DFT results

compound, space group, case, functional, remark, CBM effective mass [m_e]
Ca2Al2O5, Ima2, -, "HSE06 with spin-orbit coupling where it matters, over all directions", -, 0.49
MgScAlO4, R3m, -, r2SCAN+rVV10, -, 2.46
MgZrO3, R3c, -, r2SCAN+rVV10, -, 2.12
Mg4(CN2)N2, Pnma, -, "r2SCAN, without spin-orbit coupling, over all directions", -, 0.45
Ba3Hf2O7, I4/mmm, -, "r2SCAN, without spin-orbit coupling, over all directions", -, 0.66
CdAlSbS, R3m, -, "r2SCAN+rVV10, without spin-orbit coupling, over all directions", -, 0.18
Y18Cu6TiSi5S42, R3, -, "r2SCAN, without spin-orbit coupling, over all directions", -, 15.58
Ca2SbH, P4/nmm, -, r2SCAN+rVV10, -, 0.51
Pr3Re2O10, C2/m, -, r2SCAN+rVV10, -, 4.33
LiTl3O2, C2/m, -, "r2SCAN, over all directions", -, 0.44
2H delafossite AgAlO2, -, -, "HSE06 with spin-orbit coupling where it matters, over all directions", -, 0.54
K2AsP2, Fddd, -, "r2SCAN, over all directions", -, 1.19
Ba3Sb2O8, R-3m, -, "HSE06 with spin-orbit coupling where it matters, over all directions", -, 0.43
Ga2Si2O7, C2/c, carriers: electrons, "HSE06 with spin-orbit coupling where it matters, over all directions", -, 0.41
Sr2NiUO6, P21/c, -, "r2SCAN+U+rVV10, without spin-orbit coupling, over all directions", or more, 50.00
Si3As4, P-43m, -, "r2SCAN+rVV10, without spin-orbit coupling, over all directions", -, 0.36
BiCd2O2(AsO4), Cmc2_1, -, r2SCAN+rVV10, -, 0.76
CuCdAlTe3, C222_1, -, r2SCAN+rVV10, -, 0.13
LuGa(BO3)2, R-3, -, "HSE06 with spin-orbit coupling where it matters, over all directions", -, 0.60
Ca3CrN4, Pmn2_1, -, "HSE06 with spin-orbit coupling where it matters, over all directions", -, 2.48
Mg2Ge3O8, P6_3mc, -, "HSE06 with spin-orbit coupling where it matters, over all directions", -, 0.34
Ba2Bi2O5, P2_1/c, -, "r2SCAN, without spin-orbit coupling, over all directions", -, 0.62
HgSiN2, Pna2_1, -, "HSE06 with spin-orbit coupling where it matters, over all directions", -, 0.33
wolframite-type ScTaO4, -, -, r2SCAN+rVV10, -, 2.31
SnGeS2, Pmc2_1, -, "r2SCAN, without spin-orbit coupling, over all directions", -, 0.35
GaAlO3, Pna2_1, -, "HSE06 with spin-orbit coupling where it matters, over all directions", -, 0.34
Cu2MgSiSeS3, Pmn2_1, -, "r2SCAN, without spin-orbit coupling, over all directions", -, 0.27
olivine-type Ca2SiS4, -, -, "r2SCAN, without spin-orbit coupling, over all directions", -, 1.06
Ba2In2O5, Ima2, -, r2SCAN+rVV10, -, 0.29
SnIrSe, Pbca, -, "r2SCAN, over all directions", -, 2.19
Ho3CoO6, Cmc2_1, -, r2SCAN+rVV10, -, 48.66
AlGeO3, P-31m, -, "r2SCAN+rVV10, without spin-orbit coupling, over all directions", -, 0.46